compound	space group	system	method	remark	result
B1 C4 Nb1 Zr5	C2/m, No. 12	-	r2SCAN	-	mean bond length at the C site for 6-fold coordination 2.326 Å; mean bond length at the B site for 6-fold coordination 2.376 Å
ordered Cd0.8Hg0.2Te	I-4m2, No. 119	(1 0 0) slab, slab thickness = 9.2 Å	Stillinger-Weber (force field)	-	E_surf 0.56 J/m^2
Mo1 O4 Zr1	I4_1/amd, No. 141	(1 1 0) slab, slab thickness = 8.8 Å	LDA	doubtful	magnetic moment 0.20 μB/atom
Ge2 Ni3 Pt1	P4mm, No. 99	Ga atom occupying a Ge lattice site (Ga_{Ge}) (next to 5 Ni and 4 Pt), 1 out of 8	PET-OMat-S (machine-learned potential)	-	ΔE_sub -0.21 eV
Cd2 Ge1 Se4	I-42m, No. 121	(1 0 1) slab, slab thickness = 21.0 Å	r2SCAN+rVV10	-	ionisation energy 6.10 eV
Ag4 Al1 Ca2 Zn3	C222, No. 21	Li atom occupying a Zn lattice site (Li_{Zn}) (8-fold site), 1 out of 9	r2SCAN	-	lattice constant a 5.912 Å; unit-cell parameter b 5.947 Å; cell length c 11.54 Å; doped-site bond distance d_avg, averaged over the 8 nearest neighbours 2.829 Å; ΔV_atom/V_atom 0.322 %
Co4 Cu1 Ni6 Pt3	P1, No. 1	-	MACE-MPA-0 (machine-learned potential)	-	B_0 206 GPa
Co4Pd2PtMn2	C2/m	-	SevenNet-l3i5 (machine-learned potential)	-	G_H 52.56 GPa; E_Hill 141.9 GPa; maximum zone-centre vibrational frequency of the computational cell 283.9 cm^-1; ν_VRH 0.350; v_L (polycrystal) 4.636 km s⁻¹; aggregate shear-wave velocity V_S 2.228 km s⁻¹
Mo1 Rh1 Zr2	Fm-3m, No. 225	(1 1 0) slab, slab thickness = 9.2 Å	PBEsol	-	electronic density of states near the Fermi level (within about 0.2 eV) 1.034 states/eV per atom
montebrasite (LiHAlPO5)	-	Ge atom occupying a P lattice site (Ge_{P}), 1 out of 4	DD-RSH-CAM	-	calculated occupied-unoccupied gap 5.951 eV; total magnetic moment per cell 1 Bohr magnetons; maximum site-projected spin moment 0.842 Bohr magnetons
MgScRhZn	F-43m	(110) surface, 9.0 Å film	r2SCAN	-	E_surf 1.25 J/m^2
VOBr2 (vanadyl dibromide)	Immm, No. 71	nanosheet, 1L nanosheet	rVV10	doubtful	E_vac − E_F 6.16 eV